Computed values

At the r2SCAN + spin-orbit coupling level, triclinic Nb2S9 (No. 2) (remark: The undoped crystal's own electrons and holes change the coefficient by 10 μV/K or more up to 10¹⁸ per cm³ at 900 K, and the second set's often at heavier doping and lower temperature too. Those values hang on the gap, and on giving electrons and holes the same relaxation time. r2SCAN usually makes a gap too narrow. HSE06 gives these bands a gap of 2.04 eV) shows an intrinsic electrical conductivity in the most conductive direction divided by the relaxation time at 600 K of 2.5e-05 ×10¹⁸ per Ω m s, an intrinsic electrical conductivity in the most conductive direction divided by the relaxation time at 900 K of 0.0026 ×10¹⁸ per Ω m s, a second-largest eigenvalue of the σ/τ tensor at zero doping and 600 K of 1.3e-05 ×10¹⁸ per Ω m s, a second-largest eigenvalue of the σ/τ tensor at zero doping and 900 K of 0.0013 ×10¹⁸ per Ω m s, a σ/τ (no doping, third principal direction, T = 600 K) of 1.1e-05 ×10¹⁸ per Ω m s and a σ/τ (no doping, third principal direction, T = 900 K) of 0.0011 ×10¹⁸ per Ω m s.
According to r2SCAN + spin-orbit coupling, triclinic K4PdP2S8 (No. 2) has an intrinsic electrical conductivity in the most conductive direction divided by the relaxation time at 900 K of 7.1e-05 ×10¹⁸ per Ω m s, a second-largest eigenvalue of the σ/τ tensor at zero doping and 900 K of 4e-05 ×10¹⁸ per Ω m s and a σ/τ (no doping, third principal direction, T = 900 K) of 2.8e-05 ×10¹⁸ per Ω m s.
At the r2SCAN + spin-orbit coupling level, Ba3SnP3 (P21/c) (remark: The undoped crystal's own electrons and holes change the coefficient by 10 μV/K or more up to 10¹⁸ per cm³ at 900 K, and the second set's often at heavier doping and lower temperature too. Those values hang on the gap, and on giving electrons and holes the same relaxation time. r2SCAN usually makes a gap too narrow. HSE06 gives these bands a gap of 1.37 eV) shows an electrical conductivity per relaxation time σ/τ of the undoped material at 600 K of 0.00030 ×10¹⁸ per Ω m s and an electrical conductivity per relaxation time σ/τ of the undoped material at 900 K of 0.015 ×10¹⁸ per Ω m s.
At the r2SCAN + spin-orbit coupling level, monoclinic CaYCuTe3 (No. 11) (remark: The undoped crystal's own electrons and holes change the coefficient by 10 μV/K or more up to 10¹⁸ per cm³ at 600 K and up to 10¹⁹ at 900 K, and the second set's often at heavier doping and lower temperature too. Those values, of which some even have their sign reversed, hang on the gap, and on giving electrons and holes the same relaxation time. r2SCAN usually makes a gap too narrow. HSE06 gives these bands a gap of 0.91 eV) shows an intrinsic electrical conductivity in the most conductive direction divided by the relaxation time at 300 K of 0.00021 ×10¹⁸ per Ω m s, an intrinsic electrical conductivity in the most conductive direction divided by the relaxation time at 600 K of 0.081 ×10¹⁸ per Ω m s, an intrinsic electrical conductivity in the most conductive direction divided by the relaxation time at 900 K of 0.71 ×10¹⁸ per Ω m s, a second-largest eigenvalue of the σ/τ tensor at zero doping and 300 K of 0.00011 ×10¹⁸ per Ω m s, a second-largest eigenvalue of the σ/τ tensor at zero doping and 600 K of 0.042 ×10¹⁸ per Ω m s and a second-largest eigenvalue of the σ/τ tensor at zero doping and 900 K of 0.38 ×10¹⁸ per Ω m s.
According to HSE06 + spin-orbit coupling, Mg6Sn2Si (Immm) has an electrical conductivity per relaxation time σ/τ of the undoped material at 300 K of 0.011 ×10¹⁸ per Ω m s, an electrical conductivity per relaxation time σ/τ of the undoped material at 600 K of 0.56 ×10¹⁸ per Ω m s and an electrical conductivity per relaxation time σ/τ of the undoped material at 900 K of 2.9 ×10¹⁸ per Ω m s.
According to r2SCAN + spin-orbit coupling, spinel Y2ZnSe4 (remark: The undoped crystal's own electrons and holes change the coefficient by 10 μV/K or more up to 10¹⁸ per cm³ at 600 K and up to 10¹⁹ at 900 K, and the second set's often at heavier doping and lower temperature too. Those values, of which some even have their sign reversed, hang on the gap, and on giving electrons and holes the same relaxation time. r2SCAN usually makes a gap too narrow. HSE06 gives these bands a gap of 0.91 eV) has an electrical conductivity per relaxation time σ/τ of the undoped material at 300 K of 7.4e-05 ×10¹⁸ per Ω m s, an electrical conductivity per relaxation time σ/τ of the undoped material at 600 K of 0.028 ×10¹⁸ per Ω m s and an electrical conductivity per relaxation time σ/τ of the undoped material at 900 K of 0.25 ×10¹⁸ per Ω m s.
At the HSE06 + spin-orbit coupling level, BiMgTeO6 (P-31c) shows an intrinsic a-axis conductivity normalised by the relaxation time τ at 300 K of 84 ×10¹⁸ per Ω m s, an intrinsic a-axis conductivity normalised by the relaxation time τ at 600 K of 100 ×10¹⁸ per Ω m s, an intrinsic a-axis conductivity normalised by the relaxation time τ at 900 K of 110 ×10¹⁸ per Ω m s, a σc/τ (undoped, 300 K) of 170 ×10¹⁸ per Ω m s, a σc/τ (undoped, 600 K) of 180 ×10¹⁸ per Ω m s and a σc/τ (undoped, 900 K) of 190 ×10¹⁸ per Ω m s.
According to r2SCAN + spin-orbit coupling, hexagonal MoN2 (No. 194) (remark: The undoped crystal's own electrons and holes change the coefficient by 10 μV/K or more up to 10¹⁸ per cm³ at 900 K, and the second set's often at heavier doping and lower temperature too. Those values hang on the gap, and on giving electrons and holes the same relaxation time. r2SCAN usually makes a gap too narrow. HSE06 gives these bands a gap of 1.50 eV) has an electrical conductivity per relaxation time σ/τ of the undoped material at 600 K of 0.00018 ×10¹⁸ per Ω m s and an electrical conductivity per relaxation time σ/τ of the undoped material at 900 K of 0.015 ×10¹⁸ per Ω m s.
According to r2SCAN + spin-orbit coupling, AlB2-type HfB2 (remark: The undoped crystal's own electrons and holes change the coefficient by 10 μV/K or more up to 10²¹ per cm³ at 300 K, up to 10²¹ at 600 K and up to 10²¹ at 900 K, and the second set's often at heavier doping and lower temperature too. Those values, of which some even have their sign reversed, hang on the overlap, and on giving electrons and holes the same relaxation time. r2SCAN can close a real gap. HSE06 gives these bands no gap) has an intrinsic a-axis conductivity normalised by the relaxation time τ at 300 K of 450 ×10¹⁸ per Ω m s, an intrinsic a-axis conductivity normalised by the relaxation time τ at 600 K of 450 ×10¹⁸ per Ω m s, an intrinsic a-axis conductivity normalised by the relaxation time τ at 900 K of 440 ×10¹⁸ per Ω m s, a σc/τ (undoped, 300 K) of 420 ×10¹⁸ per Ω m s, a σc/τ (undoped, 600 K) of 410 ×10¹⁸ per Ω m s and a σc/τ (undoped, 900 K) of 410 ×10¹⁸ per Ω m s.
According to r2SCAN + spin-orbit coupling, SrInAs (Pnma) (remark: The undoped crystal's own electrons and holes change the coefficient by 10 μV/K or more up to 10²⁰ per cm³ at 300 K, up to 10²⁰ at 600 K and up to 10²⁰ at 900 K, and the second set's often at heavier doping and lower temperature too. Those values, of which some even have their sign reversed, hang on the overlap, and on giving electrons and holes the same relaxation time. r2SCAN can close a real gap. HSE06 gives these bands no gap) has a σc/τ (undoped, 300 K) of 29 ×10¹⁸ per Ω m s, a σc/τ (undoped, 600 K) of 33 ×10¹⁸ per Ω m s and a σc/τ (undoped, 900 K) of 37 ×10¹⁸ per Ω m s.
According to r2SCAN + spin-orbit coupling, hexagonal LaMg3As3 (No. 194) (remark: The undoped crystal's own electrons and holes change the coefficient by 10 μV/K or more up to 10¹⁸ per cm³ at 900 K, and the second set's often at heavier doping and lower temperature too. Those values hang on the gap, and on giving electrons and holes the same relaxation time. r2SCAN usually makes a gap too narrow. HSE06 gives these bands a gap of 1.20 eV) has an electrical conductivity per relaxation time σ/τ of the undoped material at 600 K of 0.00051 ×10¹⁸ per Ω m s and an electrical conductivity per relaxation time σ/τ of the undoped material at 900 K of 0.025 ×10¹⁸ per Ω m s.
According to HSE06 + spin-orbit coupling, tetragonal ordered In0.5Al0.5Sb (No. 122) has an intrinsic a-axis conductivity normalised by the relaxation time τ at 600 K of 4.9e-05 ×10¹⁸ per Ω m s, an intrinsic a-axis conductivity normalised by the relaxation time τ at 900 K of 0.0048 ×10¹⁸ per Ω m s, a σc/τ (undoped, 600 K) of 4.6e-05 ×10¹⁸ per Ω m s and a σc/τ (undoped, 900 K) of 0.0044 ×10¹⁸ per Ω m s.
At the HSE06 + spin-orbit coupling level, orthorhombic Y2GeNbN5 (No. 36) shows an electrical conductivity per relaxation time σ/τ of the undoped material at 600 K of 0.00010 ×10¹⁸ per Ω m s and an electrical conductivity per relaxation time σ/τ of the undoped material at 900 K of 0.0068 ×10¹⁸ per Ω m s.
At the r2SCAN + spin-orbit coupling level, tetragonal MgIn2GeN4 (No. 121) (remark: The undoped crystal's own electrons and holes change the coefficient by 10 μV/K or more up to 10¹⁸ per cm³ at 900 K, and the second set's often at heavier doping and lower temperature too. Those values hang on the gap, and on giving electrons and holes the same relaxation time. r2SCAN usually makes a gap too narrow. HSE06 gives these bands a gap of 1.94 eV) shows an electrical conductivity per relaxation time σ/τ of the undoped material at 900 K of 0.0045 ×10¹⁸ per Ω m s.
According to r2SCAN + spin-orbit coupling, triclinic ZnAl2B28 (No. 1) (remark: The undoped crystal's own electrons and holes change the coefficient by 10 μV/K or more up to 10¹⁹ per cm³ at 900 K, and the second set's often at heavier doping and lower temperature too. Those values hang on the gap, and on giving electrons and holes the same relaxation time. r2SCAN usually makes a gap too narrow. HSE06 gives these bands a gap of 1.27 eV) has an electrical conductivity per relaxation time σ/τ of the undoped material at 600 K of 0.0030 ×10¹⁸ per Ω m s and an electrical conductivity per relaxation time σ/τ of the undoped material at 900 K of 0.070 ×10¹⁸ per Ω m s.
At the r2SCAN + spin-orbit coupling level, orthorhombic PbSn3Te4 (No. 65) (remark: The undoped crystal's own electrons and holes change the coefficient by 10 μV/K or more up to 10¹⁸ per cm³ at 300 K, up to 10¹⁹ at 600 K and up to 10²⁰ at 900 K, and the second set's often at heavier doping and lower temperature too. Those values hang on the gap, and on giving electrons and holes the same relaxation time. r2SCAN usually makes a gap too narrow. HSE06 gives these bands a gap of 0.05 eV) shows an electrical conductivity per relaxation time σ/τ of the undoped material at 300 K of 0.98 ×10¹⁸ per Ω m s, an electrical conductivity per relaxation time σ/τ of the undoped material at 600 K of 3.1 ×10¹⁸ per Ω m s and an electrical conductivity per relaxation time σ/τ of the undoped material at 900 K of 7.4 ×10¹⁸ per Ω m s.
According to HSE06 + spin-orbit coupling, CaMgSn (Pnma) has an electrical conductivity per relaxation time σ/τ of the undoped material at 300 K of 6.5 ×10¹⁸ per Ω m s, an electrical conductivity per relaxation time σ/τ of the undoped material at 600 K of 9.1 ×10¹⁸ per Ω m s and an electrical conductivity per relaxation time σ/τ of the undoped material at 900 K of 13 ×10¹⁸ per Ω m s.
At the r2SCAN + spin-orbit coupling level, YRh3C (Pm-3m) (remark: The undoped crystal's own electrons and holes change the coefficient by 10 μV/K or more up to 10²⁰ per cm³ at 300 K, up to 10²¹ at 600 K and up to 10²¹ at 900 K, and the second set's often at heavier doping and lower temperature too. Those values, of which some even have their sign reversed, hang on the overlap, and on giving electrons and holes the same relaxation time. r2SCAN can close a real gap. HSE06 gives these bands no gap) shows an electrical conductivity per relaxation time σ/τ of the undoped material at 300 K of 76 ×10¹⁸ per Ω m s, an electrical conductivity per relaxation time σ/τ of the undoped material at 600 K of 78 ×10¹⁸ per Ω m s and an electrical conductivity per relaxation time σ/τ of the undoped material at 900 K of 84 ×10¹⁸ per Ω m s.
According to r2SCAN + spin-orbit coupling, hexagonal La3CuSiSe7 (No. 173) has an electrical conductivity per relaxation time σ/τ of the undoped material at 900 K of 0.00015 ×10¹⁸ per Ω m s.
According to HSE06 + spin-orbit coupling, rhombohedral Ti2Ru3As2 (No. 160) has an intrinsic a-axis conductivity normalised by the relaxation time τ at 600 K of 0.0012 ×10¹⁸ per Ω m s, an intrinsic a-axis conductivity normalised by the relaxation time τ at 900 K of 0.043 ×10¹⁸ per Ω m s, a σc/τ (undoped, 600 K) of 0.0011 ×10¹⁸ per Ω m s and a σc/τ (undoped, 900 K) of 0.040 ×10¹⁸ per Ω m s.
According to r2SCAN + spin-orbit coupling, orthorhombic BiCuZrS4 (No. 74) (remark: The undoped crystal's own electrons and holes change the coefficient by 10 μV/K or more up to 10¹⁹ per cm³ at 600 K and up to 10²⁰ at 900 K, and the second set's often at heavier doping and lower temperature too. Those values, of which some even have their sign reversed, hang on the gap, and on giving electrons and holes the same relaxation time. r2SCAN usually makes a gap too narrow. HSE06 gives these bands a gap of 0.87 eV) has an intrinsic a-axis conductivity normalised by the relaxation time τ at 300 K of 0.00057 ×10¹⁸ per Ω m s, an intrinsic a-axis conductivity normalised by the relaxation time τ at 600 K of 0.083 ×10¹⁸ per Ω m s, an intrinsic a-axis conductivity normalised by the relaxation time τ at 900 K of 0.65 ×10¹⁸ per Ω m s, a σbb/τ at zero doping and T = 300 K of 0.00073 ×10¹⁸ per Ω m s, a σbb/τ at zero doping and T = 600 K of 0.096 ×10¹⁸ per Ω m s and a σbb/τ at zero doping and T = 900 K of 0.67 ×10¹⁸ per Ω m s.
At the r2SCAN + spin-orbit coupling level, LuHCl (R-3m) (remark: The undoped crystal's own electrons and holes change the coefficient by 10 μV/K or more up to 10²⁰ per cm³ at 300 K, up to 10²⁰ at 600 K and up to 10²⁰ at 900 K, and the second set's often at heavier doping and lower temperature too. Those values, of which some even have their sign reversed, hang on the overlap, and on giving electrons and holes the same relaxation time. r2SCAN can close a real gap. HSE06 gives these bands no gap) shows an electrical conductivity per relaxation time σ/τ of the undoped material at 300 K of 52 ×10¹⁸ per Ω m s, an electrical conductivity per relaxation time σ/τ of the undoped material at 600 K of 52 ×10¹⁸ per Ω m s and an electrical conductivity per relaxation time σ/τ of the undoped material at 900 K of 54 ×10¹⁸ per Ω m s.
At the r2SCAN + spin-orbit coupling level, monoclinic Sn3Se2S2 (No. 12) (remark: The undoped crystal's own electrons and holes change the coefficient by 10 μV/K or more up to 10¹⁸ per cm³ at 600 K and up to 10¹⁹ at 900 K, and the second set's often at heavier doping and lower temperature too. Those values, of which some even have their sign reversed, hang on the gap, and on giving electrons and holes the same relaxation time. r2SCAN usually makes a gap too narrow. HSE06 gives these bands a gap of 0.94 eV) shows an intrinsic electrical conductivity in the most conductive direction divided by the relaxation time at 300 K of 2.5e-05 ×10¹⁸ per Ω m s, an intrinsic electrical conductivity in the most conductive direction divided by the relaxation time at 600 K of 0.023 ×10¹⁸ per Ω m s, an intrinsic electrical conductivity in the most conductive direction divided by the relaxation time at 900 K of 0.29 ×10¹⁸ per Ω m s, a second-largest eigenvalue of the σ/τ tensor at zero doping and 300 K of 2.1e-05 ×10¹⁸ per Ω m s, a second-largest eigenvalue of the σ/τ tensor at zero doping and 600 K of 0.019 ×10¹⁸ per Ω m s and a second-largest eigenvalue of the σ/τ tensor at zero doping and 900 K of 0.22 ×10¹⁸ per Ω m s.
At the r2SCAN + spin-orbit coupling level, Rb2Au3Tl (Pmma) (remark: The undoped crystal's own electrons and holes change the coefficient by 10 μV/K or more up to 10²⁰ per cm³ at 300 K, up to 10²⁰ at 600 K and up to 10²¹ at 900 K, and the second set's often at heavier doping and lower temperature too. Those values, of which some even have their sign reversed, hang on the overlap, and on giving electrons and holes the same relaxation time. r2SCAN can close a real gap. HSE06 gives these bands no gap) shows an electrical conductivity per relaxation time σ/τ of the undoped material at 300 K of 44 ×10¹⁸ per Ω m s, an electrical conductivity per relaxation time σ/τ of the undoped material at 600 K of 46 ×10¹⁸ per Ω m s and an electrical conductivity per relaxation time σ/τ of the undoped material at 900 K of 49 ×10¹⁸ per Ω m s.
According to r2SCAN + spin-orbit coupling, monoclinic Mg2HfTiN4 (No. 10) (remark: The undoped crystal's own electrons and holes change the coefficient by 10 μV/K or more up to 10¹⁸ per cm³ at 900 K, and the second set's often at heavier doping and lower temperature too. Those values hang on the gap, and on giving electrons and holes the same relaxation time. r2SCAN usually makes a gap too narrow. HSE06 gives these bands a gap of 1.54 eV) has an intrinsic electrical conductivity in the most conductive direction divided by the relaxation time at 600 K of 0.0014 ×10¹⁸ per Ω m s, an intrinsic electrical conductivity in the most conductive direction divided by the relaxation time at 900 K of 0.051 ×10¹⁸ per Ω m s, a second-largest eigenvalue of the σ/τ tensor at zero doping and 600 K of 0.0013 ×10¹⁸ per Ω m s, a second-largest eigenvalue of the σ/τ tensor at zero doping and 900 K of 0.047 ×10¹⁸ per Ω m s, a σ/τ (no doping, third principal direction, T = 600 K) of 0.00074 ×10¹⁸ per Ω m s and a σ/τ (no doping, third principal direction, T = 900 K) of 0.031 ×10¹⁸ per Ω m s.
At the r2SCAN + spin-orbit coupling level, orthorhombic Sb2Se3 (No. 43) (remark: The undoped crystal's own electrons and holes change the coefficient by 10 μV/K or more up to 10¹⁸ per cm³ at 300 K, up to 10¹⁹ at 600 K and up to 10²⁰ at 900 K, and the second set's often at heavier doping and lower temperature too. Those values, of which some even have their sign reversed, hang on the gap, and on giving electrons and holes the same relaxation time. r2SCAN usually makes a gap too narrow. HSE06 gives these bands a gap of 0.39 eV) shows an electrical conductivity per relaxation time σ/τ of the undoped material at 300 K of 0.038 ×10¹⁸ per Ω m s, an electrical conductivity per relaxation time σ/τ of the undoped material at 600 K of 0.71 ×10¹⁸ per Ω m s and an electrical conductivity per relaxation time σ/τ of the undoped material at 900 K of 2.8 ×10¹⁸ per Ω m s.
According to HSE06 + spin-orbit coupling, Zn2SnSiAs4 (I-4) has an intrinsic a-axis conductivity normalised by the relaxation time τ at 900 K of 0.0014 ×10¹⁸ per Ω m s and a σc/τ (undoped, 900 K) of 0.0011 ×10¹⁸ per Ω m s.
According to HSE06 + spin-orbit coupling, Ag4SnP10 (R3m) has an intrinsic a-axis conductivity normalised by the relaxation time τ at 300 K of 0.67 ×10¹⁸ per Ω m s, an intrinsic a-axis conductivity normalised by the relaxation time τ at 600 K of 1.8 ×10¹⁸ per Ω m s, an intrinsic a-axis conductivity normalised by the relaxation time τ at 900 K of 3.2 ×10¹⁸ per Ω m s, a σc/τ (undoped, 300 K) of 0.49 ×10¹⁸ per Ω m s, a σc/τ (undoped, 600 K) of 1.3 ×10¹⁸ per Ω m s and a σc/τ (undoped, 900 K) of 2.4 ×10¹⁸ per Ω m s.
At the r2SCAN + spin-orbit coupling level, rhombohedral ordered Mg0.2Cd0.8Te (No. 160) shows an electrical conductivity per relaxation time σ/τ of the undoped material at 600 K of 3.1e-05 ×10¹⁸ per Ω m s and an electrical conductivity per relaxation time σ/τ of the undoped material at 900 K of 0.0026 ×10¹⁸ per Ω m s.
At the HSE06 + spin-orbit coupling level, tetragonal HfSiSe (No. 129) shows an electrical conductivity per relaxation time σ/τ of the undoped material at 300 K of 270 ×10¹⁸ per Ω m s, an electrical conductivity per relaxation time σ/τ of the undoped material at 600 K of 260 ×10¹⁸ per Ω m s and an electrical conductivity per relaxation time σ/τ of the undoped material at 900 K of 260 ×10¹⁸ per Ω m s.
At the r2SCAN + spin-orbit coupling level, Tl2SnO3 (Pnma) shows an intrinsic a-axis conductivity normalised by the relaxation time τ at 900 K of 0.0012 ×10¹⁸ per Ω m s, a σbb/τ at zero doping and T = 900 K of 0.0032 ×10¹⁸ per Ω m s and a σc/τ (undoped, 900 K) of 0.0011 ×10¹⁸ per Ω m s.
According to HSE06 + spin-orbit coupling, wurtzite BP has an electrical conductivity per relaxation time σ/τ of the undoped material at 900 K of 0.00017 ×10¹⁸ per Ω m s.